First-principles data

r²SCAN with a full core hole gives an O atom (neighbours In at 2.08 Å (which has 5 O), In at 2.12 Å (5 O), In at 2.24 Å (6 O), In at 2.27 Å (6 O); 3.43 Å from the defect) at an O vacancy (charge +2; the missing O was bonded to 4 In; nearest metals In at 2.3 Å, In at 2.5 Å, In at 2.6 Å, In at 2.7 Å and Zn at 3.2 Å) in amorphous oxide of In and Zn in the atomic ratio 5:1 (remark: such values missed their lab check; a learned potential made the glass) an O K-edge XANES onset shift (same atom, with defect minus without) of -0.41 eV and an O K-edge XANES centroid shift (same atom, with defect minus without) of 0.48 eV.

r2SCAN gives a Ga atom (bonded to 4 O; to 5 O without the defect; 2.02 Å from the defect) at an O vacancy (charge +2; the missing O was bonded to 2 Ga and 2 Zn; nearest metals Ga at 1.8 Å, Ga at 2.0 Å, Zn at 2.1 Å, Zn at 2.6 Å and Zn at 3.4 Å) in amorphous Ga-Zn oxide (Ga:Zn = 1:1) (remark: such values missed their lab check; a learned potential made the glass) a quadrupole interaction constant C_Q of the ⁷¹Ga nucleus of -13.1 MHz and an electric-field-gradient (EFG) asymmetry η of 0.26.

HSE06 predicts that Te replacing O (TeO) in monoclinic zirconia in P2$_1$/c, no. 14 (charge -1, spin 1/2, on the O site with 3 Zr at a mean 2.09 Å, about C1 symmetry, nucleus: O with 4 Zr at 2.14 to 2.23 Å, 2.14 Å from the atom with the most spin) has a principal component of A(¹⁷O) with the smallest absolute value of 3.83 MHz, an intermediate-magnitude principal value of the ¹⁷O hyperfine tensor of -4.61 MHz, a principal component of A(¹⁷O) with the largest absolute value of 5.97 MHz and a core contribution to the ¹⁷O Fermi contact term of 0.65 MHz.

PBEsol + non-self-consistent spin-orbit coupling on rescaled r²SCAN geometries gives a free-standing 1.21 nm thick (010) film of PdSi in Pnma (7 atomic layers, 300 K, current along [100]) (remark: not checked against measurements) a G$_{ball}$/W of 8.73 G₀/nm, an area-normalized ballistic conductance of 0.563 ×10¹⁵ S/m², a per-area ballistic conductance ratio (G/A)/(G/A)_bulk of 0.937 and a σ/σ$_{bulk}$ (same constant τ) of 0.612.

optB88-vdW//rev-vdW-DF2 predicts that the reaction Si2H6* + F* → SiH3SiH2* + HF* on Si-terminated tetragonal MoSi2(112) precovered with 14.5 F per nm² (1.24 nm² cell) (remark: the same calculation in rev-vdW-DF2 missed its lab check on clean surfaces' barriers; the surface itself rearranges; the layer rearranges into a lower form than its reference; the layer has a lower arrangement that the search missed; the barrier may be too high, as the path starts above the reactants' lowest state; the layer rearranges into a higher form than its reference, and a lower one may exist; may include a further rebuilding of the surface) has an E$_a$ relative to separately adsorbed reactants of 2.93 eV.

DD-RSH-CAM gives P on Zn's site in MgZn3Se4 in P-43m (an ordered alloy) a q$_{max}$ (stable charge states) of 3 e.

rev-vdW-DF2 predicts that an ordered monolayer of the alkene C6H12 (Ge-H* + R-CH=CH2 → Ge-CH2CH2R*, R = butyl) on (111) face of Ge with one Ge–H bond per top-layer atom (remark: this kind of calculation missed its lab check) has an optimal packing density in terms of energy per molecule, comparing 3.61 and 4.81 of 4.81 molecules/nm².

binary-encounter-Bethe (BEB) theory on G0W0 levels//ωB97X-D3(BJ) predicts that gaseous ZrCl(OH)3 (name: chlorotrihydroxozirconium) (remark: not checked against measurements) has a Maxwellian electron-impact ionization rate coefficient at T$_e$ = 2 eV of 2.5e-16 m³/s, a Maxwellian electron-impact ionization rate coefficient at T$_e$ = 3 eV of 2.4e-15 m³/s, a Maxwellian electron-impact ionization rate coefficient at T$_e$ = 5 eV of 1.7e-14 m³/s and a Maxwellian electron-impact ionization rate coefficient at T$_e$ = 10 eV of 9.3e-14 m³/s.

ωB97M-V//ωB97X-D3(BJ) predicts that the gas-phase abstraction SiH2I2 + CF3 → SiHI2 + CHF3 (remark: this method missed its lab check on activation energies) has an enthalpy of activation at 298 K (doublet pathway, from separated reactants) of 11.8 kJ mol⁻¹.

PBEsol ΔSCF on r²SCAN+rVV10 geometries gives an N atom (bonded to 2 C and Zr, and to Al of the surface; one of 2 alike) of intact adsorbed ZrCp(NMe2)3 on bare α-Al2O3(0001) (coverage 0.73 per nm²) (remark: not checked against measurements; partly dissociated, with a bond stretched by over 18%; at best metastable, as a reacted form is lower) a N 1s core-level binding-energy shift relative to N bonded to 2 C and Zr in gaseous ZrCp(NMe2)3, averaged over 3 such atoms of 0.46 eV.

r²SCAN + one-dimensional multiphonon theory with HSE06 coupling predicts that an O vacancy defect neighboring Mg replacing Si (VO–MgSi) in quartz (silica) in P3$_2$21, no. 154 (spin state with total moment 1 μB for defect charge -1 and 0 μB for defect charge -2, metastable form of the defect at charge -2) (remark: the repulsion is overstated; depends on where the coupling is taken; such values missed their lab check badly, and real capture can be far faster) has an electron capture cross section by direct multiphonon emission at 300 K for the defect in charge state -1 of 1.8e-18 cm².

r²SCAN+rVV10 predicts that the etch step H(g) → H (on its neighbour Si), with the surface's Ge-Si parted (the first reaction of H• near the Ge-Si back bond of (*Si)2(*SiH)GeH) on Si0.5Ge0.5(100)-(2×1), with one H on each dimer atom (near the site: one Si atom starts bonded to Si at 2.35, Ge at 2.38, Ge at 2.40, Ge at 2.41 Å, 1.22 nm² cell) (remark: one random arrangement of the alloy) has a r(Si–H) for the newly formed bond, product of 1.51 Å.